* Na2TlNbO4 (I-42m), (100) surface, 8.8 Å film: HSE06 calculated bandgap 3.6 eV
* Ca-Y-Pt compound CaYPt2 (P4/mmm), (1 1 0)-oriented surface, 12.2 Å film: PBEsol (remark: doubtful) density of states N(E) averaged over approximately E_F ± 0.2 eV 0.526 states/eV per atom